Computed values

Meep, on r²SCAN predicts that TiW$_{2}$Ge$_{6}$ in C222 has a wire-grid polarisation extinction ratio for 248 nm light of 37.7 dB and a TM transmittance of the wire-grid polarizer at 248 nm of 46 %.
Meep, on r²SCAN with the gap of HSE06 gives spinel MnCr2S4 in Fd-3m a wire-grid polarisation extinction ratio for 248 nm light of 40.1 dB and a TM transmittance of the wire-grid polarizer at 248 nm of 43 %.
Meep, on r²SCAN+rVV10 with the gap of HSE06 gives Ge3SiTe4 in R3m a wire-grid polarisation extinction ratio for 248 nm light of 18.5 dB and a TM transmittance of the wire-grid polarizer at 248 nm of 48 %.
Meep, on r²SCAN+U with the gap of HSE06 predicts that Cu$_{6}$Mn$_{9}$O$_{20}$ in Cm has a wire-grid polarisation extinction ratio for 248 nm light of 21.2 dB and a TM transmittance of the wire-grid polarizer at 248 nm of 47 %.
Meep, on r²SCAN+U with the gap of HSE06 predicts that AcFeO3 in Pm-3m has a wire-grid polarisation extinction ratio for 248 nm light of 20.5 dB and a TM transmittance of the wire-grid polarizer at 248 nm of 44 %.
Meep, on r²SCAN predicts that LuFe$_{4}$Al$_{8}$ in I4/mmm has a wire-grid polarisation extinction ratio for 248 nm light of 32.5 dB and a TM transmittance of the wire-grid polarizer at 248 nm of 47 %.
Meep, on r²SCAN+rVV10 with the gap of HSE06 gives Ag$_{2}$CdGeTe$_{3}$Se in Cm (gap: HSE06, wavelength: 248, period: 100, width: 30, height: 225) a wire-grid polarisation extinction ratio for 248 nm light of 57.0 dB and a TM transmittance of the wire-grid polarizer at 248 nm of 29 %.
Meep, on r²SCAN+U with the gap of HSE06 gives Gd3CuO6 in P-1 a wire-grid polarisation extinction ratio for 248 nm light of 5.1 dB and a TM transmittance of the wire-grid polarizer at 248 nm of 79 %.
Meep, on r²SCAN+rVV10 gives HgSn$_{2}$Bi$_{2}$ in I4/mmm a wire-grid polarisation extinction ratio for 248 nm light of 21.6 dB and a TM transmittance of the wire-grid polarizer at 248 nm of 57 %.
Meep, on r²SCAN predicts that Co5Si2B in I4/mcm has a wire-grid polarisation extinction ratio for 248 nm light of 38.6 dB and a TM transmittance of the wire-grid polarizer at 248 nm of 43 %.
Meep, on r²SCAN gives YRhSi in Pnma a wire-grid polarisation extinction ratio for 248 nm light of 28.7 dB and a TM transmittance of the wire-grid polarizer at 248 nm of 44 %.
Meep, on r²SCAN+rVV10 with the gap of HSE06 gives K2PbO3 in Cmc21 a wire-grid polarisation extinction ratio for 248 nm light of 8.0 dB and a TM transmittance of the wire-grid polarizer at 248 nm of 59 %.